1. beta-MoB [Cmcm], (100) top surface, current in that plane and perpendicular to [001], single crystal with fully diffuse surfaces: r2SCAN + a Boltzmann size-effect model (remark: not checked against measurements; its bulk resistivity comes from a calculation that missed its lab check) resistivity at 295 K for a film thickness of 5 nm 18.3 uOhm cm, resistivity at 295 K for a film thickness of 10 nm 15.3 uOhm cm, resistivity at 295 K for a film thickness of 20 nm 13.8 uOhm cm
2. orthorhombic La1 Pt1 [Cmcm], (110) single crystal, in-plane transport perpendicular to [001], fully diffuse surface scattering (p = 0): r2SCAN + a Boltzmann size-effect model (remark: not checked against measurements; its bulk resistivity comes from a calculation that missed its lab check) resistivity at 295 K for a film thickness of 5 nm 37.6 uOhm cm, resistivity at 295 K for a film thickness of 10 nm 30.9 uOhm cm, resistivity at 295 K for a film thickness of 20 nm 27.5 uOhm cm
3. hexagonal B3 Ru2 [P63/mmc], orientation-averaged, single crystal, diffuse surface scattering (p = 0): PBEsol + a Boltzmann size-effect model (remark: not checked against measurements; its bulk resistivity comes from a calculation that missed its lab check) resistivity at 295 K for a film thickness of 5 nm 20.7 uOhm cm, resistivity at 295 K for a film thickness of 10 nm 13.5 uOhm cm, resistivity at 295 K for a film thickness of 20 nm 9.57 uOhm cm, resistivity at 295 K for a film thickness of 50 nm 7.07 uOhm cm
4. CrB-type ScSi [Cmcm], (010) top surface, current along [001], single crystal with fully diffuse surfaces: r2SCAN + a Boltzmann size-effect model (remark: not checked against measurements; its bulk resistivity comes from a calculation that missed its lab check) resistivity at 295 K for a film thickness of 5 nm 13.2 uOhm cm, resistivity at 295 K for a film thickness of 10 nm 11.0 uOhm cm, resistivity at 295 K for a film thickness of 20 nm 9.82 uOhm cm